Al1 C1 Ta1 Ti1 (P-3m1), substitutional In on the Al site (In(Al)), sublattice concentration 1/8 by PET-OMat-S (machine-learned potential) => substitution energy 0.45 eV
Al1 Ga1 O3 (P-1), substitutional Cd on the Al site (Cd(Al)), sublattice concentration 1/6 by PBE+D3(BJ) (remark: doubtful: it includes the strain energy of another functional's geometry) => substitution energy 6.94 eV
K4HgP2 (R-3m), Rb substituting for K (10-fold site), 1 in 16 by MACE-MPA-0 (machine-learned potential) => substitution energy 0.13 eV
Ge3 Si1 (R3m), substitutional Ga on the Ge site (Ga(Ge)) (next to 1 Ge and 3 Si), sublattice concentration 1/21 by DFT (r2SCAN) (remark: doubtful) => substitution energy 0.37 eV
CoNi3Si8 (Pmmm), Sb substituting for Si (next to 1 Co and 3 Ni), 1 in 16 by DFT (LDA) (remark: doubtful: it includes the strain energy of another functional's geometry) => substitution energy 2.28 eV
Sc2InAlN4 (C2/m), Zn substituting for Al, 1 in 4 by DFT-PBE => substitution energy 3.44 eV
Mo1 S4 Ti1 (P-6m2), substitutional N on the S site (N(S)) (next to 3 Ti), sublattice concentration 1/16 by DFT (LDA) (remark: doubtful: it includes the strain energy of another functional's geometry) => substitution energy 0.56 eV
Sc2Ge2S5 (P-3m1), Mg substituting for Sc, 1 in 8 by SevenNet-0 (machine-learned potential) (remark: doubtful: it includes the strain energy of another functional's geometry) => substitution energy 1.93 eV
Ga3 N8 V3 (P-6), substitutional O on the N site (O(N)) (next to 3 V), sublattice concentration 1/16 by DFT-PBEsol => substitution energy -2.26 eV
CdTe (I-4m2), Ag substituting for Cd, under +0.75% of biaxial strain in the (001) plane, 1 in 16 by DFT-PBEsol => substitution energy 1.18 eV
As4 Fe1 Ni1 (R-3m), substitutional Ru on the Fe site (Ru(Fe)), sublattice concentration 1/4 by PET-OMat-S (machine-learned potential) => substitution energy -0.13 eV
stannite Cu2ZnSnSe4, substitutional Ge on the Sn site (Ge(Sn)), sublattice concentration 1/4 by DFT-PBE => substitution energy 0.30 eV
Ag2 Bi1 Li4 Pb1 (R3m), substitutional In on the Li site (In(Li)) (next to 4 Ag and 4 Li), sublattice concentration 1/16 by PET-OMAD-S (machine-learned potential) => substitution energy 0.88 eV
α-Sn (Fd-3m), B substituting for Sn, 1 in 32 by PET-OMat-S (machine-learned potential) => substitution energy 1.55 eV
Ge3 N8 Si3 (Pm), substitutional Sb on the Ge site (Sb(Ge)) (site 2 of 3), sublattice concentration 1/6 by PBE+D3(BJ) (remark: doubtful: it includes the strain energy of another functional's geometry) => substitution energy 4.01 eV
Pd1 Pt1 Si2 (P2_1/m), substitutional In on the Si site (In(Si)) (site 1 of 2), (010) biaxial strain ε_∥ = -3% (ordered-cell indexing), 1 of 16 sublattice sites by DFT-PBE (remark: doubtful: it includes the strain energy of another functional's geometry) => substitution energy 0.73 eV